At the HISS level, a single F-for-O substitution in amorphous-phase InGaZnO4 (at an O position whose bonds measured 1.89 and 1.89 Å to Ga and 2.20 Å to In before the defect was introduced) (remark: a learned potential made the glass; not checked against measurements; one site in one model) shows a trap depth Ec − Et (+/-) of -0.37 eV.